At the HSE06 level, SrMgPtGe$_2$ (No. 119) ((001)-plane biaxial strain: +2.25%) (remark: without LO-TO splitting) shows a highest phonon wavenumber at q = 0 (without LO–TO splitting) of 278 cm⁻¹.
At the PBEsol level, Ga$_6$AlP$_3$Sb$_4$ (No. 160) shows a Hill-averaged shear modulus G$_H$ of 34.92 GPa, an isotropic Young's modulus in the Voigt–Reuss–Hill (VRH) scheme of 88.00 GPa, a C$_{11}$ of 110.2 GPa, a C$_{12}$ of 38.13 GPa, a C$_{13}$ of 31.29 GPa and a C$_{33}$ of 128.9 GPa.